Compound & Space group & Case & Functional & Remark & Result \\
\hline
rhombohedral Zr₂VAl₃ & #166 & +2.4% [0001] uniaxial strain & hybrid DFT (HSE06) & - & N(E) within ~0.2 eV of EF 0.435 states/eV per atom; spin polarization P close to the Fermi level 12.37 %; maximum local spin moment 2.077 μB; strain energy Es 6.715 meV/atom; uniaxial stress (+ tensile, − compressive) 4.835 GPa \\
trigonal SnGe₂STe₂ & #156 & P = 1 GPa & DFT-LDA & - & calculated direct gap Eg,dir 0.494 eV \\
tetragonal ZnPdAu₆ & #139 & - & DFT (r2SCAN) & without LO-TO splitting & ω_max(Γ) 176 cm-1 \\
hexagonal HgScAu₂Si₂ & #187 & under biaxial strain of +3% in the (0001) plane & DFT (PBEsol) & - & frequency of the lowest Γ-point optical mode (negative values denote imaginary frequencies) 61.48 cm-1 \\
Ga8TeSe7 & P3m1 & +0.75% uniaxial strain along [11-20] & rVV10 & - & average volume per atom 26.6 A^3/atom \\
trigonal VSn₂S₂Se₄ & #156 & - & rev-vdW-DF2 & - & N(E) within ~0.2 eV of EF 0.502 states/eV per atom; spin polarization P close to the Fermi level 72.41 %; maximum local spin moment 1.415 μB \\
rhombohedral ordered Ga₀.₂Al₀.₈As₀.₂Sb₀.₈ & #160 & under biaxial strain of +3% in the (0001) plane & hybrid DFT (HSE06) & - & strain energy Es 19.20 meV/atom; average in-plane normal stress (+ tensile, − compressive) 3.445 GPa \\
tetragonal K₂MnCl₄Br₂ & #139 & under biaxial strain of +1.2% in the (001) plane & DFT (r2SCAN) & - & maximum local spin moment 3.068 μB; strain energy Es 0.524 meV/atom; average in-plane normal stress (+ tensile, − compressive) 0.252 GPa \\